H-terminated Si(100)-(2×1), one H per dimer atom, etch step (*Si)Si(OH)3 + H2O(g) + H2O(g) → *SiH + H2O(g) + Si(OH)4(g) (H2O breaking the last Si-Si back bond, with a second H2O as the proton's relay; once the site has reacted with 2 H2O), in-plane supercell area: 1.18 nm2 by ωB97M-V//r²SCAN+rVV10 (remark: r2SCAN+rVV10 missed its lab check on barriers; a higher saddle may lie on the way; the saddle may be that of another motion) => reaction barrier with respect to the adsorbed reactant 1.28 eV, E_TS relative to the separated reactants 0.33 eV, backward barrier from the adsorbed product state 2.21 eV
SH-treated Ga dangling bond (N3 back-bonded) near the Si3N4/GaN interface on the polar faces, 0.6 Å into the GaN from its (0001) gallium-face interface with Si3N4 (interface 1) by HISS (remark: one site in one model; the site was built around H, so may be tight; a lower structure may be missing; the passivant also bonds to other atoms; a nearby site is lower; a lower state of another sort isn't counted; its depth differs with its charge; not checked against measurements) => E_b (positive = bound) vs. free SH radical, E_F = E_VBM of GaN 1.08 eV